Calculated properties

compound, system, theory, remark, result
"S transport along the coincidence interface of Ir(111) with α-Al2O3(0001), Al-terminated", "matched at 3:1 surface cells, rotated by 30°, Al2O3 strained by -1.1% and -1.1%", DFT-r2SCAN, this method missed its lab check; an idealized interface; the cell's two interfaces act on each other across the thin layer, migration barrier of the pair of substitutional S and a vacancy on Ir sites (along [-101]) 2.01 eV; migration barrier of the pair of substitutional S and a vacancy on Ir sites (along [1-21]) 2.01 eV; migration barrier of the S interstitial or interstitialcy (along [-101]) 1.18 eV; migration barrier of the S interstitial or interstitialcy (along [1-21]) 1.18 eV
"S diffusion in the fcc Ir matrix, away from grain boundaries", -, DFT-r2SCAN, this method missed its lab check, migration barrier of the pair of substitutional S and a vacancy on Ir sites 1.97 eV